ωB97M-V/SMD//B3LYP-D4 with no outer waters gives aqueous [AsOCl(OH)]⁻ (trigonal pyramidal, singlet) a Wiberg bond order from As to Cl of 0.54, a Wiberg bond order from As to oxo of 1.25 and a Wiberg bond order from As to hydroxide of 0.74.
ωB97M-V/SMD//B3LYP-D4 with no outer waters gives [AsCl(OH)$_{2}$] in water (trigonal pyramidal, spin multiplicity 1) a Wiberg bond order from As to Cl of 0.76 and a Wiberg bond order from As to hydroxide of 0.85.